Calculations on hexagonal SrAg3Al2 (P6/mmm) with MACE-MPA-0 (machine-learned potential) yield a wavenumber of the lowest-lying optical phonon at the Brillouin zone centre (negative if imaginary) of 44.76 cm^-1.
Calculations on monoclinic PdFe6 (C2/m) with PET-OMat-S (machine-learned potential) yield a wavenumber of the lowest-lying optical phonon at the Brillouin zone centre (negative if imaginary) of 134.8 cm^-1.
Calculations on Mn6Si (R-3m) with SevenNet-l3i5 (machine-learned potential) yield a wavenumber of the lowest-lying optical phonon at the Brillouin zone centre (negative if imaginary) of 130.2 cm^-1.
Calculations on monoclinic C10H6B2F4N4 (C2/m) with rVV10 yield a wavenumber of the lowest-lying optical phonon at the Brillouin zone centre (negative if imaginary) of 58.81 cm^-1.
Calculations on tetragonal Ir2RhCo4Ni (P4/mmm) with DFT-r2SCAN (remark: doubtful) yield a wavenumber of the lowest-lying optical phonon at the Brillouin zone centre (negative if imaginary) of 99.43 cm^-1.
Calculations on tetragonal Nb3Ag (P4/nmm) with DFT-HSE06 yield a wavenumber of the lowest-lying optical phonon at the Brillouin zone centre (negative if imaginary) of 40.09 cm^-1.
With DFT-PBEsol, we obtain for orthorhombic YCo2B2 (Fddd) a wavenumber of the lowest-lying optical phonon at the Brillouin zone centre (negative if imaginary) of 118.0 cm^-1.
With PBE0+SOC, we obtain for triclinic PbAuF5 (P-1) a wavenumber of the lowest-lying optical phonon at the Brillouin zone centre (negative if imaginary) of -61.68 cm^-1.